Calculated properties

We ran DFT (r2SCAN) on a Ga atom (bonded to 4 O at 1.84 to 1.90 Å) (the lower in coupling of 2 such) in amorphous InGaZnO4 (defect-free, quenched sample 3) (remark: such values missed their lab check; a learned potential made the glass; the sign means little, as η is near 1) and found that its ⁷¹Ga NMR quadrupolar coupling parameter C_Q is 6.3 MHz and its electric-field-gradient (EFG) asymmetry η is 0.94.